Simulation summary

Task: estimate the HSE result for O interstitial near the SiO₂/Si₃N₄ interface (distance to interface 2 = 1.5 Å, in a-Si₃N₄, CN(Si) = 3 at q = +2, CN(Si) = 2 at q = -2) (remark: one site in one model; the defect moves or rebonds away from this site; its depth differs with its charge; this method missed its lab check).
Answer: U_eff (q = -1) -0.70 eV

Task: estimate the HSE result for O interstitial in amorphous In-Ga-O (In:Ga = 3:1) (site hosting a peroxide anion at net defect charge 0, cation–O distances 2.07 Å (Ga), 2.25 and 2.61 Å (both In) for one atom, 2.05 and 2.19 Å (both In) for the other) (remark: a learned potential made the glass; not checked against measurements, and a related check on crystals missed; a single hole may be bound too weakly; one site in one model; includes a lasting rearrangement of the glass; a lower form of another sort isn't counted).
Answer: effective correlation energy U_eff -0.50 eV

Task: estimate the r²SCAN result for silicon substituted for carbon near the interface of SiO₂ with the (11̄00) face of 4H-SiC (4H-SiC side of interface 2, depth 2.1 Å, site with 4 Si neighbors) (remark: one site in one model; includes a wider rearrangement of the stack; its depth differs with its charge; the same calculation in HSE06 missed its lab check).
Answer: U_eff (q = +2) 1.11 eV and U_eff (q = +1) -0.58 eV

Q: What does TASK give for nitrogen on the oxygen site near the interface of a-Al₂O₃ on a-InGa₃Zn₂O₈ (6.3 Å from interface 1 in a-InGa₃Zn₂O₈, coordinated by 1 Ga, 2 In and 1 Zn) (remark: one site in one model; includes a wider rearrangement of the stack; a lower state of another sort isn't counted; not converged with the cell's size; an unsure charge correction; its depth differs with its charge; the same calculation in HSE06 missed its lab check)?
A: The U_eff (q = +3) is 0.18 eV.

Task: estimate the DD-PBE0 result for low-density amorphous InGaZnO₄ (mass density 5.24 g/cm³) containing an O_i defect (at a site where it rests at charge 0 as a peroxide ion, with O bonded to Zn at 1.96 Å, Zn at 2.10 Å, In at 2.23 Å, and O bonded to Zn at 2.01 Å, In at 2.32 Å) (remark: a learned potential made the glass; not checked against measurements, and a related check on crystals missed; a single hole may be bound too weakly; one site in one model; a lower form exists).
Answer: effective correlation energy U_eff -0.79 eV

Q: What does HISS give for Ga vacancy point defect near the junction of GaN(0001) and Al₀.₅Ga₀.₅N lattice-coherent with it in the plane (1.6 Å into GaN from interface 2, N-face GaN (0001̄) / Al₀.₅Ga₀.₅N, 4-fold N coordination) (remark: one site in one model; the defect moves or rebonds away from this site; not converged with the cell's size; the same calculation in HSE06 missed its lab check)?
A: The U_eff (q = +3) is 0.89 eV.

Task: estimate the TASK result for an Al vacancy near the interface of SiO2 on the polar faces of Al0.25Ga0.75N (3.1 Å into the Al0.25Ga0.75N from interface 1, the metal face, (0001), of Al0.25Ga0.75N against SiO2, at a site bonded to 4 N) (remark: one site in one model; a broken-symmetry spin state; the same calculation in HSE06 missed its lab check).
Answer: U_eff (q = 0) 0.25 eV

Q: What does HSE give for nitrogen on the oxygen site near the interface of a-HfO₂ on a-InGaZn₄O₇ (1.9 Å from interface 2 in a-InGaZn₄O₇, coordinated by 1 Ga, 1 In and 2 Zn) (remark: one site in one model; a nearby site is lower; a lower state of another sort isn't counted; includes a wider rearrangement of the stack; not converged with the cell's size; this method missed its lab check)?
A: The U_eff (q = +4) is -0.31 eV and the U_eff (q = +3) is 1.32 eV.

Task: estimate the HISS result for V_N near the SiO₂/GaN(11̄00) interface (distance into GaN from interface 1: 0.5 Å, first coordination shell of 3 Ga and 1 Si) (remark: one site in one model; the same calculation in HSE06 missed its lab check).
Answer: U_eff (q = -2) 0.65 eV

Task: estimate the HISS result for a single germanium vacancy near the boundary between SiO₂ and (001) Si₀.₇₅Ge₀.₂₅ pseudomorphically strained to silicon (distance into Si₀.₇₅Ge₀.₂₅ from interface 2: 6.1 Å, first coordination shell of 1 Ge and 3 Si) (remark: one site in one model; a nearby site is lower; a lower state of another sort isn't counted; not converged with the cell's size; the same calculation in HSE06 missed its lab check).
Answer: U_eff (q = 0) 0.38 eV and U_eff (q = -1) 0.40 eV

Task: estimate the TASK result for V_Ge near the HfO₂/Ge(001) interface (Ge side of interface 1 (upper Ge(001) face adjoining HfO₂), depth 1.8 Å, site with 4 Ge neighbors) (remark: one site in one model; the defect moves or rebonds away from this site; includes a wider rearrangement of the stack; not converged with the cell's size; the same calculation in HSE06 missed its lab check).
Answer: U_eff (q = +2) 1.13 eV and U_eff (q = +1) 0.69 eV

Task: estimate the TASK result for interstitial O near the interface of amorphous HfO2 on amorphous In2O3 (5.0 Å into the amorphous In2O3 from interface 2, bonded to 2 In + 1 O at charge +2, bonded to 3 In at charge -2) (remark: one site in one model; includes a wider rearrangement of the stack; the defect moves or rebonds away from this site; not converged with the cell's size; the same calculation in HSE06 missed its lab check).
Answer: U_eff (q = -1) -0.61 eV

Q: What does r²SCAN give for In-for-P substitution near the interface of pseudomorphic In₀.₅Ga₀.₅As on InP(001) (8.1 Å from the interface 1 plane, in InP, coordinated to 4 In) (remark: one site in one model; not converged with the cell's size; the same calculation in HSE06 missed its lab check)?
A: The U_eff (q = +1) is 0.26 eV.

Q: What does r²SCAN give for an O vacancy near the interface of Hf0.5Zr0.5O2/SiO2 on Si(001) (2.6 Å into the amorphous SiO2 from interface 4, the lower (001) face of Si against SiO2, at a site bonded to 2 Si) (remark: one site in one model; includes a wider rearrangement of the stack; not converged with the cell's size; the same calculation in HSE06 missed its lab check)?
A: The U_eff (q = +1) is -1.99 eV.

Task: estimate the HSE result for interstitial C near the interface of Al2O3 on 4H-SiC(0001) (4.0 Å into the amorphous Al2O3 from interface 2, the C face, (000-1), of 4H-SiC against Al2O3, bonded to 1 Al + 2 O at charge +2, bonded to 5 Al at charge -4) (remark: one site in one model; includes a wider rearrangement of the stack; not converged with the cell's size; its depth differs with its charge; this method missed its lab check).
Answer: U_eff (q = 0) 2.50 eV, U_eff (q = -1) -1.16 eV and U_eff (q = -2) 0.36 eV

Task: estimate the HISS result for N on O's site near the interface of amorphous Al2O3 on amorphous InGaZn4O7 (0.3 Å into the amorphous Al2O3 from interface 1, at a site bonded to 1 Al + 1 Ga + 2 Zn) (remark: one site in one model; includes a wider rearrangement of the stack; not converged with the cell's size; the same calculation in HSE06 missed its lab check).
Answer: U_eff (q = +3) -0.82 eV, U_eff (q = +2) 0.71 eV, U_eff (q = +1) -0.30 eV and U_eff (q = 0) 0.22 eV